## TaCl₅ on hydroxylated β-Ga₂O₃(010) (5.8 terminal and 5.8 bridging OH per nm²), coverage 0.73 per nm², intact
r2SCAN+rVV10 results
remark: a bond of the surface opens
net Bader charge on the adsorbate: -0.34 e
vacuum level shift on adsorption: 1.06 eV

## CH4 adsorbed on Si-terminated Mo3Si(110) precovered with 7.4 CH3 per nm², 1.35 nm² cell
rev-vdW-DF2 results
remark: the layer has a lower arrangement that the search missed
net Bader charge on the adsorbate: -0.01 e
work function change on adsorption: 0.00 eV
highest harmonic wavenumber of the adsorbate: 3059 cm-1

## TaCl₅ adsorbed on Si-terminated TaSi₂(10-12) precovered with 6.5 I per nm², 1.53 nm² cell
rev-vdW-DF2 results
remark: the surface itself rearranges; an adsorbed state may be short-lived; the search may have missed a lower arrangement of the layer
net Bader charge on the adsorbate: -0.16 e
work function change on adsorption: 0.30 eV
highest harmonic wavenumber of the adsorbate: 393 cm-1

## Al(CH₃)₂Cl adsorbed on the CH₃-precovered Al-terminated Al₃Ta(110) surface (8.6 CH₃/nm²), 1.4 nm² cell
rev-vdW-DF2 results
remark: the layer has a lower arrangement that the search missed
net Bader charge on the adsorbate: -0.01 e
work function change on adsorption: 0.33 eV
highest harmonic wavenumber of the adsorbate: 3019 cm-1

## CF₄ on the chlorinated (-111) surface of monoclinic HfO₂, carrying 2.3 terminal and 6.9 bridging Cl per nm², coverage 0.76 per nm², intact
r2SCAN+rVV10 results
net Bader charge on the adsorbate: -0.01 e
vacuum level shift on adsorption: -0.05 eV

## adsorbed CF₄ on bare Cu(100), coverage 0.99 per nm², intact
r2SCAN+rVV10 results
net Bader charge on the adsorbate: -0.05 e
work function change on adsorption: -0.13 eV

## H₂* on PF₃-precovered Ni-terminated δ-Ni₂Si(100) (cell axes ordered b < a < c, 2.9 PF₃ per nm²), 1.05 nm² cell
rev-vdW-DF2 results
net Bader charge on the adsorbate: 0.01 e
work function change on adsorption: -0.08 eV
highest harmonic wavenumber of the adsorbate: 3007 cm-1

## adsorbed H₂O on Me-amd-precovered (3.1 nm⁻²) Ru(0001), 1.59 nm² cell, Me-amd: N,N'-dimethylacetamidinate
rev-vdW-DF2 results
net Bader charge on the adsorbate: -0.04 e
work function change on adsorption: -0.02 eV
highest harmonic wavenumber of the adsorbate: 3244 cm-1

## N₂H₄ on Cl-precovered Rh(211) (5.6 Cl/nm²), 1.07 nm² cell
rev-vdW-DF2 results
net Bader charge on the adsorbate: 0.37 e
work function change on adsorption: -0.15 eV
highest harmonic wavenumber of the adsorbate: 3288 cm-1

## atomic C adsorbed on Ru/Si-terminated CsCl-type RuSi(110) precovered with 12.3 Si per nm², 0.97 nm² cell
rev-vdW-DF2 results
net Bader charge on the adsorbate: -2.24 e
work function change on adsorption: -0.10 eV
highest harmonic wavenumber of the adsorbate: 858 cm-1

## AlH3(N(CH3)3) adsorbed on Al-terminated Al3Ti(110) precovered with 6.4 I per nm², 1.4 nm² cell
rev-vdW-DF2 results
remark: an adsorbed state may be short-lived; the layer has a lower arrangement that the search missed
net Bader charge on the adsorbate: -0.10 e
work function change on adsorption: -1.06 eV
highest harmonic wavenumber of the adsorbate: 3061 cm-1

## Co(tmeda)Cl2 adsorbed on Co/Si-terminated CoSi(100) precovered with 20.5 Co per nm², 1.56 nm² cell, tmeda: tetramethylethylenediamine
rev-vdW-DF2 results
remark: an adsorbed state may be short-lived; it may split as it lands
net Bader charge on the adsorbate: -0.28 e
work function change on adsorption: -1.45 eV
highest harmonic wavenumber of the adsorbate: 3062 cm-1

## SiMe3Cl adsorbed on AlN(10-10), with one NH2 on each top Al and one H on each top N, coverage 1.08 per nm², intact
r2SCAN+rVV10 results
net Bader charge on the adsorbate: -0.01 e
vacuum level shift on adsorption: 0.01 eV

## SiC(CH₃)(NCH₃)₂_ads on nickel (111)
rev-vdW-DF2 results
remark: some starts fell apart, so it may be short-lived
net Bader charge on the adsorbate: -0.18 e
work function change on adsorption (one adsorbate per 0.85 nm²): -1.43 eV
highest harmonic wavenumber of the adsorbate: 3010 cm-1

## SiHCl₂ adsorbed on a PtSi(011) slab (axes b < a < c), Si-terminated and precovered with 15.8 Si per nm², 1.58 nm² cell
rev-vdW-DF2 results
remark: the surface itself rearranges; the layer rearranges into a higher form than its reference, and a lower one may exist; the search may have missed a lower arrangement of the layer
net Bader charge on the adsorbate: -0.21 e
work function change on adsorption: 0.29 eV
highest harmonic wavenumber of the adsorbate: 2151 cm-1

## Si₃H₈ on the Si-terminated RhSi(011) surface (MnP type, axes b < a < c) with a precoverage of 8.8 Cl per nm², 1.58 nm² cell
rev-vdW-DF2 results
net Bader charge on the adsorbate: 0.42 e
work function change on adsorption: -0.39 eV
highest harmonic wavenumber of the adsorbate: 2183 cm-1

## EtNH2 adsorbed on bare monoclinic ZrO2(-111), coverage 0.75 per nm², intact
r2SCAN+rVV10 results
net Bader charge on the adsorbate: 0.07 e
vacuum level shift on adsorption: -0.58 eV

## SiH3(NMe2) adsorbed on Ge(100)-(2×1), with one SH and one H on each dimer, and every SH on the same side of the row, coverage 0.78 per nm², intact
r2SCAN+rVV10 results
remark: at best metastable, as a reacted form is lower in r2SCAN+rVV10
net Bader charge on the adsorbate: -0.01 e
vacuum level shift on adsorption: -0.13 eV

## NH₂ on Br-precovered Mo(321) (7.2 Br/nm²), 1.11 nm² cell
rev-vdW-DF2 results
net Bader charge on the adsorbate: -0.45 e
work function change on adsorption: -0.04 eV
highest harmonic wavenumber of the adsorbate: 3403 cm-1

## AlH(CH₃)* on Cl-precovered Al-terminated γ-TiAl(110) (8.8 Cl per nm²), 1.37 nm² cell
rev-vdW-DF2 results
remark: the surface itself rearranges; the layer rearranges into a lower form than its reference; the layer has a lower arrangement that the search missed; the search may have missed a lower arrangement of the layer; may include a further rebuilding of the surface; the layer is metastable
net Bader charge on the adsorbate: 0.81 e
work function change on adsorption: -0.72 eV
highest harmonic wavenumber of the adsorbate: 3034 cm-1

## SiH₃CH₃(ads) on (Ni,Si)-terminated NiSi(111) (Si precoverage = 2.6 atoms/nm²), 1.16 nm² cell
rev-vdW-DF2 results
net Bader charge on the adsorbate: -0.03 e
work function change on adsorption: -0.09 eV
highest harmonic wavenumber of the adsorbate: 3022 cm-1

## CH₂C(CH)CH₂(ads) on NiAl(100) with Al termination
rev-vdW-DF2 results
net Bader charge on the adsorbate: -2.17 e
work function change on adsorption (one adsorbate per 1.0 nm²): -0.23 eV
highest harmonic wavenumber of the adsorbate: 3063 cm-1

## monatomic iodine adsorbed on the (110) facet of RhAl terminated by both Al and Rh after uptake of 8.9 oxygen adatoms per square nanometer, 1.01 nm² cell
rev-vdW-DF2 results
remark: the surface itself rearranges; may include a further rebuilding of the surface
net Bader charge on the adsorbate: -0.45 e
work function change on adsorption: -0.15 eV
highest harmonic wavenumber of the adsorbate: 118 cm-1

## ScCp2Cl adsorbed on Al/Sc-terminated Al3Sc(111) precovered with 3.4 CH3CH(CH2)CH3 per nm², 2.03 nm² cell
rev-vdW-DF2 results
net Bader charge on the adsorbate: -0.05 e
work function change on adsorption: -0.29 eV
highest harmonic wavenumber of the adsorbate: 3154 cm-1